DFT results

compound; symmetry; case; functional; remark; surface energy per unit area [J/m2]
SrTaO3; I4/mcm; (114) surface; r2SCAN meta-GGA; -; 1.07
Zr3Si2C2 (10-11); P-3m1, trigonal; -; DFT (PBEsol); -; 1.72
Ce2MnN3 (101); Immm, orthorhombic; -; DFT (PBEsol); -; 1.89
topaz (Al2SiO4F2); -; (110)-oriented surface; r2SCAN meta-GGA; -; 1.31
Sc2Fe3Co (12-32); R-3m, rhombohedral; -; r2SCAN meta-GGA; -; 2.28
Li2CaMg2ON2 (0001); R-3m, rhombohedral; -; r²SCAN+rVV10; -; 0.92
MgReCN (0001); P63mc, hexagonal; -; r²SCAN+rVV10; may be polar; 2.77
Na3GaO2(O2); P-1, triclinic; (100)-oriented surface; r2SCAN meta-GGA; -; 0.43